First-principles data

According to r²SCAN, Y2GeSiO7 (Cm, No. 8) (+1% (010) biaxial strain, out-of-plane dimension fixed) (remark: doubtful) has a direction-averaged hole mass mh (harmonic mean) of 3.073 m_e.